Task: estimate the TASK result for an O vacancy near the interface of monoclinic HfO2(001) on amorphous SiO2 (5.9 Å into the monoclinic HfO2 from interface 1) (remark: one site in one model; the same calculation in HSE06 missed its lab check).
Answer: transition level above valence band of monoclinic HfO2 (+2/+1) 3.26 eV, transition level above valence band of monoclinic HfO2 (+1/0) 3.75 eV, transition level above valence band of monoclinic HfO2 (0/-1) 5.12 eV and transition level above valence band of monoclinic HfO2 (-1/-2) 5.19 eV